First-principles data

Q: What does r2SCAN with half a core hole give for an O atom (of a hydroxyl; neighbours Ga at 1.93 Å (which has 5 O), In at 2.21 Å (6 O), Ga at 2.34 Å (5 O); H at 0.983 Å; 0.98 Å from the defect) at interstitial H (charge +1; as a hydroxyl; nearest metals Ga at 2.4 Å, In at 2.6 Å, Ga at 2.8 Å, Ga at 2.9 Å and In at 3.0 Å) in amorphous In-Ga oxide (In:Ga = 2:1) (1 eV broadening, energy scale calibrated to ZnO's measured peak) (remark: such values missed their lab check; a learned potential made the glass)?
A: The onset energy of the oxygen K-edge NEXAFS spectrum at the 0.25 Mb level is 533.81 eV, the O K-edge XAS intensity-weighted average energy (IWAE, 528–548 eV) is 540.35 eV, the E_peak (O K-edge XAS, peak 1 of 2) is 535.8 eV and the O K-edge photoabsorption peak location (no. 2 of 2) is 540.4 eV.

Task: estimate the r2SCAN with half a core hole result for an O atom (neighbours Ga at 1.84 Å (which has 4 O), In at 2.12 Å (4 O), In at 2.16 Å (5 O)) in amorphous InGaZnO4 cooled from the melt at 270 K/ps (undefected host, quenched structure no. 7, broadening width 1 eV, energies corrected to reproduce the experimental peak in ZnO) (remark: such values missed their lab check; a learned potential made the glass).
Answer: onset energy of the oxygen K-edge NEXAFS spectrum at the 0.25 Mb level 531.74 eV, O K-edge XAS intensity-weighted average energy (IWAE, 528–548 eV) 538.58 eV, E_peak (O K-edge XAS, peak 1 of 5) 534.1 eV, O K-edge photoabsorption peak location (no. 2 of 5) 535.7 eV, energy of the 3rd of 5 peaks in the O K-edge XAS spectrum 537.3 eV and 4th peak energy in O K-XANES (of 5 peaks) 540.1 eV